Computed values

r²SCAN+rVV10 predicts that LaAu2Ge2 (I4/mmm, #139) has a mean atomic volume of 20.6 Å3/atom.